Calculated properties

According to hybrid DFT (HSE06), a hydrogen interstitial neighboring a zirconium substitutional on aluminum (H_i–Zr_Al) in wurtzite AlN [P63mc, #186] (charge -1, spin 1/2, about Cs symmetry, nucleus: Al with 4 N at 1.83 to 1.91 Å, 5.31 Å from the atom with the most spin) has a net unpaired spin inside the atomic Voronoi polyhedron of 0.005 electrons, a site-projected net spin of s character (PAW sphere) of 0.002 electrons and a p-orbital spin population in the atom's PAW sphere of 0.002 electrons. At the PBEsol on HSE06 geometries level, Al on Si's site next to Cl on C's site in 4H-SiC [P63mc] (4H polytype, charge -1, spin 1/2, on the hexagonal site of C and the quasi-cubic site of Si, about C1 symmetry, nucleus: Si with 3 C at 1.83 to 1.84 Å, 1 Cl at 2.47 Å and 1 Si at 2.63 Å, with the most spin) shows a net unpaired spin inside the atomic Voronoi polyhedron of 0.269 electrons. At the DD-PBE0 on HSE06 geometries level, the oxygen vacancy neighboring a magnesium substitutional on titanium (V_O–Mg_Ti) in rutile (TiO2) (charge -1, spin 1/2, about C1 symmetry, nucleus: Ti with 6 O at 1.91 to 2.03 Å, 3.53 Å from the atom with the most spin, mean of 2 alike) shows a net unpaired spin inside the atomic Voronoi polyhedron of 0.020 electrons. At the PBEsol on HSE06 geometries level, the gallium vacancy neighboring a silicon substitutional on arsenic (V_Ga–Si_As) in ZB GaAs (charge -1, spin 1/2, about Cs symmetry, nucleus: Ga with 4 As at 2.45 to 2.47 Å, 2.46 Å from the atom with the most spin, mean of 2 alike) (remark: this charge is never the stable one; not a gapped ground state in this method) shows a net unpaired spin inside the atomic Voronoi polyhedron of 0.016 electrons. At the hybrid DFT (HSE06) level, a substitutional antimony atom neighboring a substitutional gold atom (Sb_Si–Au_Si) in diamond cubic Si [Fd-3m, #227] (charge 0, spin 1, about C3v symmetry, nucleus: Si with 4 Si at 2.35 to 2.37 Å, 3.83 Å from the atom with the most spin, mean of 6 alike) (remark: the ground state is unsure) shows a net unpaired spin inside the atomic Voronoi polyhedron of 0.041 electrons, a site-projected net spin of s character (PAW sphere) of 0.002 electrons, a p-orbital spin population in the atom's PAW sphere of 0.011 electrons and a d contribution to the site's PAW-sphere spin magnetisation of 0.004 electrons. At the PBEsol on HSE06 geometries level, the oxygen vacancy neighboring a lanthanum substitutional on zirconium (V_O–La_Zr) in ZrSiO4 [I41/amd, #141] (charge 0, spin 1/2, about Cs symmetry, nucleus: Si with 3 O at 1.61 to 1.62 Å, with the most spin) (remark: this charge is never the stable one) shows a net unpaired spin inside the atomic Voronoi polyhedron of 0.507 electrons. At the hybrid DFT (HSE06) level, a magnesium substitutional on hafnium neighboring a fluorine substitutional on oxygen (Mg_Hf–F_O) in ferroelectric orthorhombic HfO2 (charge 0, spin 1/2, on the O site with 3 Hf at a mean 2.10 Å, about C1 symmetry, nucleus: F with 2 Hf at 2.10 to 2.22 Å and 1 Mg at 2.33 Å, part of the defect, 3.06 Å from the atom with the most spin) (remark: this charge is never the stable one; the electron may be partly the host's own) shows a net unpaired spin inside the atomic Voronoi polyhedron of 0.001 electrons and a p-orbital spin population in the atom's PAW sphere of 0.001 electrons. At the hybrid DFT (HSE06) level, a fluorine substitutional on oxygen neighboring a fluorine substitutional on oxygen (F_O–F_O) in sinoite (Si2N2O) (charge -1, spin 1/2, about Cs symmetry, nucleus: Si with 3 N at 1.77 to 1.80 Å and 2 F at 1.89 to 1.91 Å, with the most spin, mean of 2 alike) (remark: this charge is never the stable one) shows a net unpaired spin inside the atomic Voronoi polyhedron of 0.260 electrons, a site-projected net spin of s character (PAW sphere) of 0.032 electrons, a p-orbital spin population in the atom's PAW sphere of 0.060 electrons and a d contribution to the site's PAW-sphere spin magnetisation of 0.022 electrons. At the hybrid DFT (HSE06) level, vanadium (V, which isn't a vacancy) on La's site in hexagonal La2O3 [P-3m1] (charge 0, spin 1, about C3v symmetry, nucleus: La with 7 O at 2.36 to 2.75 Å, 3.93 Å from the atom with the most spin, mean of 6 alike) shows a net unpaired spin inside the atomic Voronoi polyhedron of 0.001 electrons and a d contribution to the site's PAW-sphere spin magnetisation of 0.001 electrons. At the r²SCAN on HSE06 geometries level, a substitutional selenium atom (Se_C) in cubic diamond (C) (charge -1, spin 1/2, about Cs symmetry, nucleus: Se with 4 C at 1.84 to 1.87 Å, part of the defect and with the most spin) (remark: this charge is never the stable one; probably depends on the cell's size) shows a net unpaired spin inside the atomic Voronoi polyhedron of 0.192 electrons. At the r²SCAN on HSE06 geometries level, Sb on Sn's site next to Zn on Sn's site in rutile SnO2 [P42/mnm] (charge +1, spin 1, about C1 symmetry, nucleus: Sn with 6 O at 2.03 to 2.08 Å, 4.68 Å from the atom with the most spin) shows a net unpaired spin inside the atomic Voronoi polyhedron of -0.001 electrons. At the r²SCAN on HSE06 geometries level, the oxygen vacancy neighboring a niobium substitutional on zirconium (V_O–Nb_Zr) in m-ZrO2 (charge 0, spin 1/2, on the O site with 4 Zr at a mean 2.21 Å, about C1 symmetry, nucleus: Zr with 7 O at 2.05 to 2.27 Å, 3.57 Å from the atom with the most spin) shows a net unpaired spin inside the atomic Voronoi polyhedron of 0.004 electrons. According to r²SCAN on HSE06 geometries, a silver substitutional on hafnium (Ag_Hf) in ZrHfO4 [Pc, #7] (polar orthorhombic phase, Hf and Zr in alternate (001) planes, charge 0, spin 1/2, about C1 symmetry, nucleus: Hf with 7 O at 2.09 to 2.25 Å, 3.79 Å from the atom with the most spin) has a net unpaired spin inside the atomic Voronoi polyhedron of 0.001 electrons. According to r²SCAN on HSE06 geometries, N on Ge's site next to interstitial O in diamond-cubic Ge [Fd-3m] (at the measured lattice, charge 0, spin 1/2, about C1 symmetry, nucleus: Ge with 4 Ge at 2.45 Å, 6.17 Å from the atom with the most spin) has a net unpaired spin inside the atomic Voronoi polyhedron of 0.021 electrons. According to PBEsol on HSE06 geometries, a chromium substitutional on germanium (Cr_Ge) in rutile GeO2 (charge -1, spin 3/2, about D2h symmetry, nucleus: Cr with 6 O at 1.94 to 1.97 Å, part of the defect and with the most spin) has a net unpaired spin inside the atomic Voronoi polyhedron of 2.711 electrons. At the r²SCAN on HSE06 geometries level, a silicon substitutional on phosphorus (Si_P) in zinc blende GaP [F-43m, #216] (charge 0, spin 1/2, about Cs symmetry, nucleus: P with 4 Ga at 2.36 to 2.37 Å, 3.88 Å from the atom with the most spin, mean of 2 alike) (remark: probably depends on the cell's size; sensitive to the k-mesh) shows a net unpaired spin inside the atomic Voronoi polyhedron of 0.043 electrons. At the DD-PBE0 on HSE06 geometries level, a titanium substitutional on hafnium (Ti_Hf) in HfSiO4 [I41/amd, #141] (charge +1, spin 1/2, about C1 symmetry, nucleus: Ti with 7 O at 1.93 to 2.23 Å, part of the defect, 2.82 Å from the atom with the most spin) shows a net unpaired spin inside the atomic Voronoi polyhedron of -0.007 electrons. At the hybrid DFT (HSE06) level, a hafnium substitutional on aluminum neighboring a carbon substitutional on aluminum (Hf_Al–C_Al) in α-Al2O3 (charge +1, spin 1/2, about C3 symmetry, nucleus: Hf with 6 O at 1.99 to 2.08 Å, part of the defect, 3.09 Å from the atom with the most spin) (remark: this charge is never the stable one) shows a net unpaired spin inside the atomic Voronoi polyhedron of 0.004 electrons and a d contribution to the site's PAW-sphere spin magnetisation of 0.001 electrons. At the r²SCAN on HSE06 geometries level, an iridium substitutional on gallium (Ir_Ga) in wurtzite GaN [P63mc, #186] (charge -1, spin 3/2, about C3v symmetry, nucleus: Ga with 4 N at 1.93 to 1.95 Å, 6.38 Å from the atom with the most spin, mean of 6 alike) shows a net unpaired spin inside the atomic Voronoi polyhedron of 0.001 electrons. According to hybrid DFT (HSE06), a boron substitutional on silicon neighboring an aluminum substitutional on silicon (B_Si–Al_Si) in beta-Si3N4 (charge -1, spin 1/2, about Cs symmetry, nucleus: Si with 4 N at 1.71 to 1.78 Å, 1.78 Å from the atom with the most spin) has a net unpaired spin inside the atomic Voronoi polyhedron of 0.006 electrons, a site-projected net spin of s character (PAW sphere) of -0.003 electrons, a p-orbital spin population in the atom's PAW sphere of -0.006 electrons and a d contribution to the site's PAW-sphere spin magnetisation of 0.007 electrons. According to hybrid DFT (HSE06), a copper interstitial neighboring a magnesium substitutional on silicon (Cu_i–Mg_Si) in low quartz (SiO2) (charge +2, spin 3/2, about C1 symmetry, nucleus: Cu with 3 O at 1.85 to 1.94 Å, part of the defect, 3.95 Å from the atom with the most spin) has a net unpaired spin inside the atomic Voronoi polyhedron of 0.769 electrons, a site-projected net spin of s character (PAW sphere) of 0.011 electrons, a p-orbital spin population in the atom's PAW sphere of 0.008 electrons and a d contribution to the site's PAW-sphere spin magnetisation of 0.742 electrons. At the r²SCAN on HSE06 geometries level, Zn on Mg's site in MgO [Fm-3m] (charge +1, spin 1/2, about D2h symmetry, nucleus: Zn with 6 O at 2.02 to 2.13 Å, part of the defect, 2.02 Å from the atom with the most spin) shows a net unpaired spin inside the atomic Voronoi polyhedron of 0.122 electrons. At the DD-PBE0 on HSE06 geometries level, the indium vacancy neighboring a nitrogen substitutional on phosphorus (V_In–N_P) in zinc blende InP (charge -2, spin 1/2, about Cs symmetry, nucleus: P with 4 In at 2.56 to 2.58 Å, 4.06 Å from the atom with the most spin, mean of 2 alike) shows a net unpaired spin inside the atomic Voronoi polyhedron of 0.043 electrons. According to PBEsol on HSE06 geometries, the yttrium vacancy neighboring a nitrogen substitutional on oxygen (V_Y–N_O) in C-type Y2O3 (charge -1, spin 1/2, on the Y site with 6 O at a mean 2.28 Å, about C1 symmetry, nucleus: Y with 5 O at 2.21 to 2.34 Å and 1 N at 2.55 Å, 2.55 Å from the atom with the most spin) (remark: this charge is never the stable one) has a net unpaired spin inside the atomic Voronoi polyhedron of 0.004 electrons.